wurtzite InAs(10-10) surface (#186), top layer InAs, then InAs, from the bulk band edges by DFT-HSE06 => E_vac − E_VBM 5.19 eV [experiment: InAs (F-43m): ionisation energy = 5.3 eV (photoemission threshold)]
Sc6AsS5 (#12) by DFT-r2SCAN => minimum scandium–sulfur bond distance d_min 2.60 Å, minimum scandium–arsenic bond distance d_min 2.65 Å
6H-ZnS, antisite S on the Zn sublattice (SZn), lattice site 2a (0 0 0), growth environment most favourable for its incorporation by r²SCAN with HSE06 band edges => charge-state +2 formation energy (EF at the VB maximum) 1.42 eV, charge-state +1 formation energy (EF at the VB maximum) 1.67 eV, charge-state 0 formation energy (EF at the VB maximum) 2.35 eV, charge-state -1 formation energy (EF at the VB maximum) 4.31 eV, charge-state -2 formation energy (EF at the VB maximum) 6.47 eV
KTlO2 (#166), antisite K on the Tl sublattice (KTl) by r²SCAN with HSE06 band edges (remark: further charges may be stable) => (−/2−) level relative to the valence band maximum 1.20 eV, (−/2−) level's depth below the conduction band minimum 0.88 eV
CuNiF5(001) surface (#2), top layer half a layer of NiF, then F by DFT-r2SCAN => E_vac − EF 7.12 eV
Ca2RuGa (R3m) by r²SCAN+rVV10 => monolayer thickness excluding van der Waals radii 3.67 Å, single-layer strain on separation from the parent crystal 0.7 %, center-to-center distance between adjacent layers in the bulk 7.21 Å, closest atomic contact between neighboring layers 4.18 Å
LiCe2Br6 (#12) by DFT-HSE06 => calculated monolayer band gap 0.60 eV
ZrIr2(331) surface (#227), top layer Zr, then 3 Ir by DFT-r2SCAN => E_vac − EF 3.94 eV
Hf2RuPdBi2 (I-42d), Bi vacancy by DD-RSH-CAM (remark: further charges may be stable) => (+/0) level relative to the valence band maximum 0.41 eV, (+/0) level's depth below the conduction band minimum 0.16 eV
Y3Zn4Si4(100) surface (#71), top layer Y3Zn4Si4, then Y3Zn4Si4 by DFT-r2SCAN => surface energy γ 1.48 J m-2
delta′-NbN(10-11) surface (#194), top layer half a layer of N, then Nb by DFT-r2SCAN => surface energy γ 2.40 J m-2
BaSi4O9 (P-6c2), Ba and Si on each other's sites, charge: 0 by DFT-r2SCAN (remark: ends as another defect, in which an exchanged atom lies far from the site that it was given) => energy required to interchange two atoms on nearby lattice sites 8.22 eV
K2NiF4-type Ca2SiO4 (I4/mmm), interstitial H by DFT-HSE06 => (+/−) level relative to the valence band maximum 3.51 eV, (+/−) level's depth below the conduction band minimum 2.62 eV
Al4SnO7 (#31), N incorporated on the O sublattice (NO), Wyckoff site 4b, x = 0.22, y = 0.36, z = 0.17, growth conditions minimizing the defect formation energy by r²SCAN with HSE06 band edges (remark: further charges may be stable) => charge-state 0 formation energy (EF at the VB maximum) 2.72 eV, charge-state -1 formation energy (EF at the VB maximum) 4.83 eV
CdZnSe2 (P-4m2), (100) surface, ending in ZnSe over CdSe, from the bulk band edges by DFT-HSE06 => E_vac − E_VBM 6.26 eV
LaMo2SbO9(10-1) surface (#15), top layer Sb, then half a layer of O, O, O, Mo, half a layer of O and MoO by DFT-r2SCAN => surface energy γ 0.38 J m-2